Crystal  Space group  System  Method  Remark  Result
aluminium nitride  -  Ni interstitial, defect charge +1, spin moment 1 μ_B, n_def = 1×10²⁰ cm⁻³, scattering by free carriers excluded, direction-averaged  HSE06 (partly with r2SCAN force constants) + T-matrix and Boltzmann transport  the same calculation in r2SCAN missed its lab check on dopants that give free carriers; the defect's scattering is probably a little low; leaves out scattering by the defect's spin or reorientation  relative decrease in lattice thermal conductivity κ_L at 300 K 66 %; defect contribution to the thermal resistivity at 300 K 5.7 m K/kW
C-type lanthanum sesquioxide  -  W substitutional on La, Wyckoff 24d, CN = 6 (O), d_avg = 2.45 Å  DD-RSH-CAM  -  no-phonon line energy for hole trapping by the defect in charge state +2 4.03 eV; relaxation energy for hole capture in charge state +2 1.24 eV; mean phonon energy of the q → q + 1 hole-capture transition with q = +2 75 meV; lower-bound estimate of the Huang–Rhys parameter S for hole trapping in charge state +2 16.4; classical hole capture barrier from the configuration coordinate diagram (initial charge +2) 1.57 eV; photoluminescence peak energy for radiative recombination of a valence-band hole with the defect in charge state +2 2.79 eV
Nb  Im-3m  Rh on Nb's site  PBEsol on r2SCAN geometries  not checked against measurements  solution energy of Rh relative to bulk Rh -1.29 eV
Be-doped InAlP₂ (P-4m2, 1.4×10²¹ cm⁻³, 12.5% of Al sites substituted)  -  ordered-alloy model without spin-orbit coupling, periodic arrangement of neutral dopant atoms, undoped bulk r2SCAN cell dimensions  TASK on r2SCAN geometries  not checked against measurements; the band edge that is followed isn't the host's outermost in this method  calculated band gap E_g of the undoped host 2.574 eV
HCOOH(ads) → COOH(ads) + H(ads) on Ru(101̄5) at an O precoverage of 8.9 nm⁻²  -  supercell area of 1.35 nm²  RPBE//rev-vdW-DF2  the layer rearranges into a higher form than its reference, and a lower one may exist; the search may have missed a lower arrangement of the layer; the clean surface's value is doubtful  change in apparent activation energy relative to the clean surface, both measured from the gas phase 1.18 eV
fluorite calcium difluoride  -  O substitutional on F, total magnetic moment 1 μB for q = 0 and 0 μB for q = -1  DD-r2SCAN  such values missed their lab check  effective vibrational quantum ħΩ at charge 0 along the generalized coordinate Q between charge states 0 and -1 36 meV; structural relaxation energy of the q = -1 state from the atomic positions of the q = 0 state 2.08 eV; dimensionless Huang–Rhys coupling constant S for the defect relaxing in charge state -1 from its charge 0 geometry 48; effective vibrational quantum ħΩ at charge -1 along the generalized coordinate Q between charge states 0 and -1 39 meV; emission bandwidth at 0 K for electron capture by a center of charge 0 0.70 eV
titanium disilicide  Cmcm, No. 63  C interstitial, lowest-energy site, C referenced to CH₄ with H₂ as by-product  PBEsol on rescaled r2SCAN geometries  not checked against measurements  solution energy E_sol excluding zero-point energy 3.75 eV; zero-point-corrected dissolution energy (zero-point term from r²SCAN) 3.22 eV
SrTiO₃ in the amorphous state  -  reaction Ti-O + HCl → Ti-Cl + H-O of one molecule with one Ti-O bond, at one 1.78 Å bond picked for a low product, with the attacked Ti bonded to 4 O, and the leaving O to 1 Ti and 3 Sr at angles of 91°, 107° and 148° to the bond  r2SCAN+rVV10  a learned potential made the glass  calculated HOMO–LUMO gap at Γ of the initial molecule-free cell 3.28 eV
Si(001)-2×1 with the top layer replaced by Ge, clean elsewhere  -  band of the bend of GeH bonded to Ge and two Si (2 modes per cell) at the reacting site after the step SiH2* → SiH* + H* (bridging neighbouring atoms of two dimers in one row (Ge and Ge)), 2.4 nm² surface cell  rev-vdW-DF2  not checked against measurements; the product may have lower forms  integrated IR absorption intensity per cell, polarised along the surface normal 0.0 km/mol
V_O–F complex near the Si(001)/Si₄O₅N₂ interface  -  4.7 Å deep in a-Si₄O₅N₂, measured from interface 1  HISS  one site in one model; one charge is only metastable; its depth differs with its charge; the same calculation in HSE06 missed its lab check  defect level (0/-1) above E_V of silicon 1.87 eV
amorphous oxide with a metal composition of In:Ga:Zn = 4:1:1  -  H atom (of a hydroxyl; nearest O at 0.973 and 2.21 Å; its O has Zn at 2.06 Å (which has 4 O), Zn at 2.15 Å (4 O), In at 2.25 Å (6 O)) at interstitial H (charge +1; as a hydroxyl; nearest metals Zn at 2.4 Å, Zn at 2.5 Å, In at 2.6 Å, Ga at 2.6 Å and Ga at 2.8 Å)  HSE06 on r2SCAN geometries  such values missed their lab check, which had only other elements; a learned potential made the glass  ²H C_Q 0.281 MHz; EFG asymmetry parameter η 0.02
elemental rhodium  Fm3̄m, No. 225  Mn_Rh–Mn_Rh defect pair, supercell of 108 sites, antiferromagnetically aligned pair, relaxed distance 2.71 Å, unrelaxed 2.69 Å, 4 shared host neighbours  PBEsol on rescaled r2SCAN geometries  the same calculation in r2SCAN missed its lab check on indium's pairs in Cu and Ag  pair binding energy (positive when binding is favorable) -0.019 eV